First-principles data

## gas-phase dissociation ZnMe(nPr)⁺ → ZnMe + nPr⁺ (rearranged)
ωB97M-V//ωB97X-D3(BJ) results
remark: not checked against measurements
dissociation energy (T = 0 K): 1.61 eV

## amorphous In-Ga-Zn oxide (In:Ga:Zn = 2:2:1), O atom (bonded to 2 In, 1 Ga and 1 Zn; 3.21 Å from the defect) at interstitial H (charge -1; as H on metal; nearest metals Zn at 1.8 Å, In at 1.8 Å, Ga at 2.5 Å, Ga at 3.1 Å and In at 3.2 Å)
HSE06 on r2SCAN geometries results
remark: such values missed their lab check; a learned potential made the glass; usually not the lowest form at this charge; the sign means little, as η is near 1
¹⁷O NMR quadrupolar coupling parameter C_Q: 2.03 MHz

## amorphous InGaZnO4 surface at a coverage of 6.9 OH per nm², Zn atom (in HOZn; bonded to O, and to 3 O of the surface) of the adsorbed product of the step O-ZnEt* + H2O → O-Zn(OH)* + C2H6 (earlier: ZnEt2 binds at O-H and loses Et as C2H6), adsorbed at a surface density of 0.86 × 10¹⁴ per cm²
r2SCAN+rVV10 results
remark: one small patch, and a learned potential made the glass; the surface is metastable, as it has a lower form; the product may have lower forms
d(Zn–O): 1.91 Å
minimum adsorbate–substrate bond length d(Zn–O): 1.89 Å
longest Zn–O bond length to the surface: 2.13 Å
height above the topmost non-hydrogen atom of the adsorbate-free surface: -0.3 Å

## the gas-phase dissociation Rh(CO)(PMe3) → Rh(CO) + PMe3
r2SCAN-D4//ωB97X-D3(BJ) results
remark: not checked against measurements
D_0: 1.92 eV